First-principles data

We ran HSE06-D3(BJ)//r2SCAN+rVV10 on the reaction Zr* + F* + Zn(C2H5)2(g) → Zr(C2H5)* + ZnF(C2H5)(g) at the added Zr atom (originally bonded to 6 F) on β-ZrF4(100) with one extra ZrF4 unit (surface area of 1.54 nm² per cell) (remark: not checked against measurements) and found that its ΔE of ligand uptake is 0.73 eV.
When a H interstitial in zinc blende Si0.5Ge0.5 [F-43m] (chemically ordered alloy, total spin moment of 0 μ_B in the +1 charge state and 1 μ_B in the 0 charge state, with the 0 state in a metastable geometry) is calculated with r2SCAN meta-GGA (remark: one charge is never the lowest (negative U)), the mass-weighted structural difference ΔQ = (Σ mi ΔR_i²)^½ between charge states +1 and 0 is 0.84 amu^½ Å and the largest single-atom relaxation between charge states +1 and 0 is 0.04 angstrom.
We ran harmonic transition-state theory on rev-vdW-DF2 on the reaction N(CH3)2* + O* → CH3NCH2* + OH* on the Mo(110) surface (remark: this method missed its lab check on barriers; a lower path, on which other bonds change too, may exist) and found that its lg(kf/s⁻¹) at 200 °C, site-normalised, unit coverages is -0.6, its lg(kf/s⁻¹) at 300 °C, site-normalised, unit coverages is 1.7, its lg(kf/s⁻¹) at 400 °C, site-normalised, unit coverages is 3.3 and its log10 of the reverse reaction rate per site in s⁻¹ at unit coverages and 300 °C is 4.4.
When O at the Σ19 (331)[1-10] symmetric tilt grain boundary in fcc Cu (0.9 solute atoms per nm²) is calculated with r2SCAN meta-GGA (remark: this method missed its lab check), the segregation energy at the most stable site, relative to the most stable site in bulk Cu (negative = bound) is -1.04 eV.
When a Zn atom (bonded to 5 O at 1.97 to 2.21 Å) in amorphous InGaZnO_x (In/Ga/Zn molar ratio 1/3/2) (undefected host, quenched structure no. 7) is calculated with r2SCAN meta-GGA (remark: such values missed their lab check; a learned potential made the glass), the ⁶⁷Zn quadrupole coupling constant (C_Q) is 24.5 MHz and the electric-field-gradient (EFG) asymmetry η is 0.36.
We ran PBE0-D3(BJ)//ωB97X-D3(BJ) on electron-impact ion-pair formation from gas-phase MoClBr2 giving MoClBr⁺ and Br⁻ (remark: not checked against measurements) and found that its minimum energy thermochemically required for the reaction at 0 K is 8.60 eV.
We ran harmonic transition-state theory on RPBE//rev-vdW-DF2 on cleavage of hydrogen from surface-bound CH3CH2CH2CH2, with CH3CH2CH2CH and H both staying adsorbed, on Mo3Si(110) terminated by silicon and found that its log10 k_fwd (s⁻¹) at 200 °C is 4.2, its log10 k_fwd (s⁻¹) at 300 °C is 5.8, its log10 k_fwd (s⁻¹) at 400 °C is 7.0 and its log10 of the reverse reaction rate per site in s⁻¹ at unit coverages and 300 °C is 12.9.
We ran B2GP-PLYP-D3(BJ)//ωB97X-D3(BJ) on the reaction SiF2(NCO)(g) + e⁻ → SiF2(g) + NCO⁺(g) + 2e⁻ (remark: not checked against measurements) and found that its minimum energy thermochemically required for the reaction at 0 K is 14.84 eV.
When interstitial Li at the In core of the Lomer edge dislocation in InP [F-43m] (Burgers vector 1/2⟨110⟩, line along ⟨110⟩, glide plane (001), core structure: 5/7 ring, one defect per 16.7 Å of line) is calculated with r2SCAN meta-GGA (remark: this method missed its lab check in Si; includes the potential of a charged line, which depends on the cell; the crystal between the cell's cores is strongly sheared), the binding energy to the dislocation (positive = attractive) at a Fermi level 0.37 eV above the VBM is 0.47 eV and the binding energy to the dislocation (positive = attractive) at a Fermi level 0.61 eV above the VBM is 0.47 eV.
When the surface reaction COH_ads → CO_ads + H_ads on CoAl(110), Al/Co termination is calculated with r2SCAN+rVV10//rev-vdW-DF2 (remark: the same calculation in rev-vdW-DF2 missed its lab check; the slab's lower magnetic state isn't used), the ETS − EIS, with the adsorbed reactant as initial state is 0.98 eV.
When Al_i in a-C:H with 36 at.% H (q = 0, average of the lowest-energy sites of the cells) is calculated with r2SCAN meta-GGA (remark: the glass is a bond-switching model; an electronic state is unsure), the Al Bader charge is 1.90 e and the total magnetization is 1 Bohr magnetons.
We ran RPBE ΔSCF on r2SCAN+rVV10 geometries on a C atom (bonded to 3 H and C) of intact adsorbed BuNH2 on Ru(0001)-(2×2) with 0.25 ML of O in hcp sites (coverage 0.99 × 10¹⁴ cm⁻²) (remark: its lab check passed, but had no case like this; the hole is probably overscreened in this small cell) and found that its Fermi-referenced C 1s XPS binding energy calibrated to a single measured peak is 284.75 eV.
We ran ωB97M-V//ωB97X-D3(BJ) on the gas-phase dissociation GaEtCl⁺ → GaEt + Cl⁺ (remark: not checked against measurements) and found that its D(0 K) is 9.13 eV.
When the removal of one surface atom as GaCl(g) on Cl-adsorbed GaAs(110) (θ = 1.5 Cl/nm², initially adsorbate-free surface) (surface area of 1.35 nm² per cell) is calculated with HSE06//r2SCAN+rVV10 (remark: not checked against measurements; an upper bound), the removal energy of the most easily removed site found, with surface species providing any ligands is 2.25 eV.
When V_O in a-In-Ga-Zn-O (In:Ga:Zn = 1:1:4) (156-atom cell, configuration 6) is calculated with HSE06 hybrid DFT (remark: a learned potential made the glass; not checked against measurements; the RPA puts such levels lower in energy), the (+2/0) charge transition level below the conduction band minimum, between the most stable site of each charge state is -0.32 eV.
We ran BEEF-vdW on rev-vdW-DF2 geometries on an ordered monolayer of the carboxylic acid C12H24O2 (R-COOH → RCOO* + H*, R = undecyl, H* on a surface anion) on bare α-Al2O3(0001) slab (remark: this kind of calculation missed its lab check) and found that its optimal packing density among 2.56, 3.41 and 5.11 (lowest energy per molecule) is 3.41 molecules/nm².